[DFT (PBEsol)] monoclinic Al₆Ta in C2/m, monoclinic: elastic Debye temperature = 388.0 K